Simulation summary

RPBE predicts that interstitial N at the coincidence interface of C54 TiSi2(001) with N-terminated TiN(111) (one solute atom per 1.38 nm², matched at 7:19 surface cells, rotated by 4.2°, TiN strained by -3.1% and -3.6%, with a the shortest axis and c the longest) (remark: not checked against measurements; an idealized interface, with no sites tried inside the TiN) has an E_seg at the most stable site, relative to a bulk TiSi2 interstitial site (negative = bound) of -1.64 eV.